Computed values

NaPdH$_2$ (P4/mmm) was studied in r2SCAN meta-GGA, where its net magnetic moment equals 0.00 μB/atom.
RaRu$_2$B$_2$ (I4/mmm) was studied in r2SCAN meta-GGA, where its net magnetic moment equals 0.00 μB/atom.
Within r2SCAN+rVV10, CaCd2Ge2 (I4/mmm) is found to have a net magnetic moment of 0.00 μB/atom.
CsHfOF$_3$ (P$\bar{6}$2m) was studied in r2SCAN+rVV10, where its net magnetic moment equals 0.00 μB/atom.
KLi$_2$Pd$_3$ (P6/mmm) was studied in r2SCAN meta-GGA, where its net magnetic moment equals 0.00 μB/atom.
YF3 (R-3c) was studied in r2SCAN meta-GGA, where its net magnetic moment equals 0.00 μB/atom.
antiperovskite Ni$_3$GaC was studied in r2SCAN meta-GGA, where its net magnetic moment equals 0.00 μB/atom.
Within r2SCAN meta-GGA, ZrTiGe (I4/mmm) is found to have a net magnetic moment of 0.00 μB/atom.
LiCu$_2$Be$_3$ (P6/mmm) was studied in DFT (PBE), where its net magnetic moment equals 0.00 μB/atom.
Within r2SCAN+D4, V$_2$Te$_4$O$_{13}$ (P2$_1$/c) is found to have a net magnetic moment of 0.00 μB/atom.
Within vdW-DF-cx, Bi$_2$HgTe$_4$ (R$\bar{3}$m) is found to have a net magnetic moment of 0.00 μB/atom.
Within r2SCAN meta-GGA, CsLiZrS3 (Cmcm) is found to have a net magnetic moment of 0.00 μB/atom.
NaPdP (P4/mmm) was studied in r2SCAN meta-GGA, where its net magnetic moment equals 0.00 μB/atom.
Within vdW-DF-cx, SnTaS$_2$ (P6$_3$/mmc) is found to have a net magnetic moment of 0.00 μB/atom.
Within r2SCAN+rVV10, TlInCl$_2$ (Pmmn) is found to have a net magnetic moment of 0.00 μB/atom.
Lu$_2$CI$_2$ (R$\bar{3}$m) was studied in r2SCAN+D4, where its net magnetic moment equals 0.00 μB/atom.